Computed values

compound, system, method, remark, result
MoCl5 adsorbed on Mo(110) already carrying 3.6 C2H5 adsorbates per square nanometre, 1.12 nm² cell, rev-vdW-DF2, "the layer rearranges into a higher form than its reference, and a lower one may exist; it may split as it lands", net Bader charge of the adsorbate -1.83 e; work-function difference between the surface with and without the adsorbate 1.50 eV; harmonic ν_max of the adsorbate 310 cm^-1
"SiHMe3 adsorbed on fluorinated monoclinic ZrO2(-111), with 18.0 F per nm²", "coverage 0.75 per nm², intact", r2SCAN+rVV10, "the surface is metastable, as it has a lower form; a bond of the surface opens", net Bader charge of the adsorbate 0.13 e; VL shift upon adsorption -0.57 eV
"Ta(CO) adsorbate on TaSi2(10-12), Si-terminated", -, rev-vdW-DF2, the surface itself rearranges, net Bader charge of the adsorbate -0.79 e; ΔΦ upon adsorption (1 adsorbate per 1.53 nm²) -0.02 eV; harmonic ν_max of the adsorbate 973 cm^-1
RuCp2 adsorbed on Ru(0001) precovered with 10.1 O per nm², 1.59 nm² cell, rev-vdW-DF2, "includes a transfer of charge that depends on the cell, and is probably overstated", net Bader charge of the adsorbate 0.42 e; work-function difference between the surface with and without the adsorbate -1.28 eV; harmonic ν_max of the adsorbate 3157 cm^-1
AsH3 on the silanol-free α-quartz SiO2(0001) surface terminated by Si–O–Si bridges, "coverage 0.70 per nm², intact", r2SCAN+rVV10, -, net Bader charge of the adsorbate 0.01 e; VL shift upon adsorption 0.02 eV
"atomic H adsorbed on Si0.5Ge0.5(100)-(2×1), with one Cl on each dimer atom", coverage 0.82 per nm², r2SCAN+rVV10, one random arrangement of the alloy; a bond of the surface opens, net Bader charge of the adsorbate -0.66 e; VL shift upon adsorption -0.06 eV; absolute net spin population of the adsorbate from Hirshfeld analysis 0.00 Bohr magnetons
RuCp2 adsorbed on β-Si3N4(0001) with 6.0 NH2 and 6.0 NH per nm², "coverage 0.67 per nm², intact", r2SCAN+rVV10, -, net Bader charge of the adsorbate -0.01 e; VL shift upon adsorption 0.02 eV
Al(CH3)3 surface species on the mixed Al–Ni termination of NiAl(110) with cyclopentadienyl (Cp) preadsorbed at an areal density of 3.7 nm⁻², 1.64 nm² cell, rev-vdW-DF2, it may split as it lands, net Bader charge of the adsorbate -0.01 e; work-function difference between the surface with and without the adsorbate 0.41 eV; harmonic ν_max of the adsorbate 2993 cm^-1
SF6 on unpassivated GaN(10-10), "coverage 1.01 per nm², intact", r2SCAN+rVV10, "at best metastable, as a reacted form is lower in r2SCAN+rVV10", net Bader charge of the adsorbate -0.04 e; VL shift upon adsorption -0.34 eV
CCHCHCHC adsorbed on the (110) facet of tetragonal-phase MoSi2 terminated by molybdenum and silicon, -, rev-vdW-DF2, -, net Bader charge of the adsorbate -3.32 e; ΔΦ upon adsorption (1 adsorbate per 1.25 nm²) -0.09 eV; harmonic ν_max of the adsorbate 3035 cm^-1
atomic Si adsorbed on Si-terminated C54-TiSi2(111) precovered with 8.8 Si per nm², 1.36 nm² cell, rev-vdW-DF2, -, net Bader charge of the adsorbate 0.03 e; work-function difference between the surface with and without the adsorbate -0.07 eV; harmonic ν_max of the adsorbate 204 cm^-1
CHCHCCCHCH adsorbed at the (011) face of IrSi with Si termination (axis convention b < a < c), -, rev-vdW-DF2, -, net Bader charge of the adsorbate -2.08 e; ΔΦ upon adsorption (1 adsorbate per 1.57 nm²) -0.30 eV; harmonic ν_max of the adsorbate 3064 cm^-1
cyclo[CCCHCHCHCH] adsorbed on Rh(211), -, rev-vdW-DF2, -, net Bader charge of the adsorbate -0.44 e; ΔΦ upon adsorption (1 adsorbate per 1.07 nm²) -0.63 eV; harmonic ν_max of the adsorbate 3080 cm^-1
"Ta(CO)3 adsorbate on Al3Ta(110), Al-terminated", -, rev-vdW-DF2, -, net Bader charge of the adsorbate -0.80 e; ΔΦ upon adsorption (1 adsorbate per 1.4 nm²) 0.99 eV; harmonic ν_max of the adsorbate 1924 cm^-1
H2Se adsorbed on bare W(110), "coverage 0.88 per nm², intact", r2SCAN+rVV10, "at best metastable, as a reacted form is lower in r2SCAN+rVV10", net Bader charge of the adsorbate -0.14 e; ΔΦ_ads -0.66 eV
adsorbed TiCl4 on bare amorphous Al2O3, "coverage 0.90 per nm², intact", r2SCAN+rVV10, "one small patch, and a learned potential made the glass; at best metastable, as a reacted form is lower in r2SCAN+rVV10", net Bader charge of the adsorbate -0.35 e; VL shift upon adsorption 0.35 eV
"ZrCl4 adsorbed on fluorinated rutile TiO2(110), with 5.2 terminal F and 5.2 bridging F per nm²", "coverage 0.87 per nm², intact", r2SCAN+rVV10, "the surface is metastable, as it has a lower form", net Bader charge of the adsorbate 0.23 e; VL shift upon adsorption 0.61 eV
"hexafluoroacetylacetone (enol) adsorbed on bare θ-TaN(0001), ending in Ta", "coverage 1.12 per nm², intact", r2SCAN+rVV10, "the surface is metastable, as it has a lower form; at best metastable, as a reacted form is lower in r2SCAN+rVV10", net Bader charge of the adsorbate -2.11 e; ΔΦ_ads -0.27 eV
"CH4 adsorbed on bare NiSi(010), in the setting Pnma, whose b is the shortest axis", "coverage 0.89 per nm², intact", r2SCAN+rVV10, "the thin slab distorts; the surface is metastable, as it has a lower form", net Bader charge of the adsorbate -0.02 e; ΔΦ_ads -0.18 eV
NH3 adsorbed on Ir(111) precovered with 7.8 O per nm², 1.03 nm² cell, rev-vdW-DF2, -, net Bader charge of the adsorbate 0.27 e; work-function difference between the surface with and without the adsorbate -0.92 eV; harmonic ν_max of the adsorbate 3406 cm^-1
"SiH4 on the chlorinated monoclinic HfO2 (-111) surface (Cl: 2.3 terminal, 6.9 bridging per nm²)", "coverage 0.76 per nm², intact", r2SCAN+rVV10, -, net Bader charge of the adsorbate 0.01 e; VL shift upon adsorption -0.02 eV
"CH2C(CH2)N adsorbate on NiSi2(111), Si-terminated", -, rev-vdW-DF2, -, net Bader charge of the adsorbate -1.88 e; ΔΦ upon adsorption (1 adsorbate per 1.15 nm²) -0.26 eV; harmonic ν_max of the adsorbate 3039 cm^-1
Al(CH3CH(CH2)CH3)(Me-amd) adsorbed on Al/Ir-terminated IrAl(110), "Me-amd: N,N'-dimethylacetamidinate", rev-vdW-DF2, -, net Bader charge of the adsorbate 0.56 e; ΔΦ upon adsorption (1 adsorbate per 1.79 nm²) -1.00 eV; harmonic ν_max of the adsorbate 3035 cm^-1
"atomic O adsorbed on hydroxylated tetragonal SrTiO3(001), SrO-ended, with 3.3 OH that bridge two Sr and 3.3 lattice OH per nm²", coverage 0.83 per nm², r2SCAN+rVV10, "the real surface's reconstruction is left out; the surface is metastable, as it has a lower form; a bond of the surface opens", net Bader charge of the adsorbate -0.73 e; VL shift upon adsorption 0.34 eV; absolute net spin population of the adsorbate from Hirshfeld analysis 0.00 Bohr magnetons
cyclo[C(CH2CH3)CH2CH2CH2CH2](ads) on Co(0001), -, rev-vdW-DF2, -, net Bader charge of the adsorbate -0.22 e; ΔΦ upon adsorption (1 adsorbate per 0.85 nm²) -1.01 eV; harmonic ν_max of the adsorbate 3006 cm^-1
"pyridine adsorbed on hydroxylated wurtzite ZnO(0001), with 5.6 bridging OH per nm²", "coverage 0.92 per nm², intact", r2SCAN+rVV10, the slab has an unscreened polarization field; a bond of the surface opens, net Bader charge of the adsorbate 0.05 e; VL shift upon adsorption -0.18 eV
"HfCl4 adsorbed on Si(100)-(2×1), with one H on each dimer atom", "coverage 0.85 per nm², intact", r2SCAN+rVV10, -, net Bader charge of the adsorbate -0.05 e; VL shift upon adsorption 0.40 eV
CH4 adsorbed on a free monolayer of h-BN, "coverage 0.74 per nm², intact", r2SCAN+rVV10, -, net Bader charge of the adsorbate 0.00 e; VL shift upon adsorption -0.01 eV
CH2C(CH2)C(CH)CH adsorbed on Ru/Si-terminated CsCl-type RuSi(110), -, rev-vdW-DF2, the surface itself rearranges, net Bader charge of the adsorbate -2.32 e; ΔΦ upon adsorption (1 adsorbate per 0.97 nm²) -0.64 eV; harmonic ν_max of the adsorbate 3137 cm^-1
"tricarbonyl(1,3-cyclohexadiene)ruthenium adsorbed on bare α-MoO3(010)", "coverage 0.77 per nm², intact", r2SCAN+rVV10, "the gap nearly closes, so it's sensitive to the cell and method", net Bader charge of the adsorbate 0.19 e; VL shift upon adsorption -0.78 eV
adsorbed atomic F on AlN(10-10) with all top Al sites NH2-terminated and all top N sites H-terminated (one per site), coverage 1.08 per nm², r2SCAN+rVV10, -, net Bader charge of the adsorbate -0.90 e; VL shift upon adsorption -0.38 eV; absolute net spin population of the adsorbate from Hirshfeld analysis 0.00 Bohr magnetons
Zn(acac) adsorbed on Pt(111), acac: acetylacetonate, rev-vdW-DF2, -, net Bader charge of the adsorbate 0.57 e; ΔΦ upon adsorption (1 adsorbate per 1.29 nm²) -1.10 eV; harmonic ν_max of the adsorbate 3050 cm^-1